First-principles data

- gaseous Ta(NH2)5, name: pentaamidotantalum: ωB97X-D3(BJ) Hirshfeld charge on Ta 0.74 e, q_min (Hirshfeld, one amido ligand) -0.16 e, maximum amido ligand charge (Hirshfeld) -0.13 e
- gaseous Ta(vinyl)Cl4, name: tetrachloro(vinyl)tantalum: ωB97X-D3(BJ) Hirshfeld charge on Ta 0.63 e, vinyl group Hirshfeld charge -0.10 e, least positive chlorine partial atomic charge (Hirshfeld) -0.15 e, highest net charge on an individual chlorine atom from Hirshfeld population analysis -0.12 e
- gaseous TaF4Cl⁻, doublet, anion of: chlorotetrafluorotantalum: ωB97X-D3(BJ) Hirshfeld charge on Ta 0.61 e, least positive fluorine partial atomic charge (Hirshfeld) -0.35 e, highest net charge on an individual fluorine atom from Hirshfeld population analysis -0.27 e, Hirshfeld charge on Cl -0.40 e, integrated spin density on the Ta atom (Hirshfeld partitioning) 0.80, minimum Hirshfeld spin population on any F atom 0.00
- gaseous TaMe3⁺, doublet, cation of: trimethyltantalum: ωB97X-D3(BJ) Hirshfeld charge on Ta 0.91 e, net Hirshfeld charge of each methyl (CH3) ligand 0.03 e, integrated spin density on the Ta atom (Hirshfeld partitioning) 0.95, Hirshfeld spin population on each methyl ligand 0.02